DFT results

| crystal | symmetry | case | method | remark | result |
|---|---|---|---|---|---|
| BH<sub>3</sub>* on Mo(110) | - | - | detailed balance with unit sticking on RPBE//rev-vdW-DF2 | the same calculation in rev-vdW-DF2 missed its lab check on binding energies | log10 of the desorption rate constant in s⁻¹ at 200 °C -8.8; log10 of the desorption rate constant in s⁻¹ at 300 °C -4.4; log10 of the desorption rate constant in s⁻¹ at 400 °C -1.3 |
| In-Ga-Zn oxide (amorphous, 1:1:4 metal atomic ratio) | - | Zn atom (bonded to 5 O; to 4 O without the defect; 2.60 Å from the defect) at interstitial H (charge -1; as a hydroxyl; nearest metals Zn at 2.4 Å, Zn at 2.6 Å, Zn at 2.6 Å, Ga at 2.7 Å and In at 2.7 Å) | HSE06 on r2SCAN geometries | such values missed their lab check; a learned potential made the glass; the structure isn't a minimum in HSE06; it may ionize in a larger cell; metals trap two of the electrons, and in HSE06 such forms are almost never as stable as charge +1 | ⁶⁷Zn C_Q -21.1 MHz |
| amorphous WO<sub>3</sub> with 4.1 OH/nm² (model of the native oxide on W) | - | reaction MoO2(acac)2 → MoO2(acac)* + acac* (MoO2(acac)2 = bis(acetylacetonato)dioxomolybdenum), 1.46 nm² surface unit cell, gas-phase pressure of 10 Pa | transition-state theory on ωB97M-V//r2SCAN+rVV10 | r2SCAN+rVV10 missed its lab check on sticking probabilities; from a constrained structure, not a true saddle; one patch of a glass that a learned potential made; with estimated vibrations | Arrhenius activation energy referenced to the adsorbed state at 250 °C 1.76 eV; log10 of the surface reaction rate constant relative to the adsorbed state, k in s⁻¹, T = 250 °C -5.9; log10 of the reverse rate constant in s⁻¹ at 250 °C -8.4; log10 of the reactive sticking probability at 250 °C -12.9 |
| Si<sub>3</sub>N<sub>4</sub> (silicon nitride) | P6<sub>3</sub>/m | β-Si<sub>3</sub>N<sub>4</sub>-type phase, (11-20)[0001] slip system, shear with all other strains free to relax | r2SCAN | not checked against measurements; the crystal gives way abruptly | engineering shear strain γ at the ideal shear strength 28 % |
| BH3 adsorbed on bare Si(100), with buckled dimers (p(2×2)) | - | coverage 0.85 per nm², intact | r2SCAN+rVV10 | this method missed its lab check; partly dissociated, with a bond stretched by over 18% | adsorption energy E<sub>ads</sub>, with ½ E(B<sub>2</sub>H<sub>6</sub>) as the adsorbate reference -1.12 eV |
| magnesium substituting for gallium near the interface of amorphous Al<sub>2</sub>O<sub>3</sub> on amorphous InGaZnO<sub>4</sub> | - | at a depth of 2.3 Å in amorphous InGaZnO<sub>4</sub> from interface 1 | r2SCAN | one site in one model; shallow levels aren't counted; includes a wider rearrangement of the stack | thermodynamically stable charge state with E<sub>F</sub> at the valence band maximum of amorphous InGaZnO<sub>4</sub> 1 e; stable charge state with the Fermi level at the conduction band minimum of a-InGaZnO<sub>4</sub> -1 e |
| the aqueous reaction H2O + SiH(SiH3)(OSiH3)2 → Si(OH)(SiH3)(OSiH3)2 + H2 | - | undissociated molecules at 1 mol/L in pure water, no explicit solvent | ωB97M-V/SMD//B3LYP-D4 | checked against only a few measurements | Gibbs free energy change for the reaction at 25 °C -91.7 kJ/mol; electronic reaction energy ΔE -81.0 kJ/mol |
| one B atom on free-standing monolayer h-BN with a divacancy | - | - | r2SCAN+rVV10 | r2SCAN+rVV10 missed the one such barrier measured; only between two bound sites, not for getting free; leaving the opening costs more; changing places with one of the sheet's atoms may be far easier | penetration barrier through the sheet from the landing site 0.01 eV |
| CH<sub>2</sub>NC(CH<sub>3</sub>)NC* on Ru(0001) | - | - | rev-vdW-DF2 | this method missed its lab check | energy of formation from CH<sub>4</sub>(g), NH<sub>3</sub>(g) and H<sub>2</sub>(g) 3.95 eV |
| Ca5Ge3 | I4/mcm | r2SCAN structure | HSE06 | the structure isn't fully relaxed; its Fermi surface is small, so slight doping could change this greatly | areal ballistic conductance for transport normal to the (001) plane 0.0374 ×10¹⁵ S/m²; areal ballistic conductance for transport normal to the (100) plane 0.0306 ×10¹⁵ S/m²; areal ballistic conductance for transport normal to the (110) plane 0.0312 ×10¹⁵ S/m²; areal ballistic conductance for transport normal to the (101) plane 0.0323 ×10¹⁵ S/m²; areal ballistic conductance for transport normal to the (111) plane 0.0319 ×10¹⁵ S/m² |
| wurtzite aluminum nitride | P6<sub>3</sub>mc | N on the Al site, charge -2, spin 1, about Cs symmetry, nucleus: Al with 4 N at 1.88 to 1.89 Å, 4.47 Å from the atom with the most spin, mean of 2 alike | PBEsol on HSE06 geometries | - | ²⁷Al quadrupolar coupling constant -0.88 MHz; net unpaired spin inside the atomic Voronoi polyhedron 0.003 electrons |
| a free-standing (111) film of 3 cation layers cut from cubic P-43m ZrO2 | - | bare, held to its symmetry | r2SCAN+rVV10 | not checked against measurements; keeps its phase only while its symmetry is held | average net cation charge from Bader analysis in cation layer 1, counted from the termination with the higher vacuum level 2.68 e; average net cation charge from Bader analysis in cation layer 2, counted from the termination with the higher vacuum level 2.70 e; average net cation charge from Bader analysis in cation layer 3, counted from the termination with the higher vacuum level 2.68 e |